crystal, space group, theory, result
CsLuFeS3, Cmcm, HSE06, computed least direct gap 2.03 eV
Li8Nb2O9, P-1, HSE06, computed least direct gap 4.96 eV; computed band gap with spin-orbit coupling 4.93 eV
La2Te5O13, P-1, r2SCAN+rVV10, computed least direct gap 3.59 eV; computed band gap with spin-orbit coupling 3.51 eV
SrAs2P, C2/m, HSE06, computed least direct gap 0.13 eV; computed band gap with spin-orbit coupling 0.13 eV; computed least direct gap with spin-orbit coupling 0.13 eV